With r2SCAN+D3(BJ), we obtain for Cs2CaCd2S4 (010) (C2/m, no. 12) (slab thickness = 4.2 Å) a surface energy per unit area of 0.59 J/m². With LAK, we obtain for Cs2MgSnTe4 (100) (I-42m, no. 121) (slab thickness = 13.6 Å) (remark: doubtful: it includes the strain energy of another functional's geometry) a surface energy per unit area of 0.21 J/m².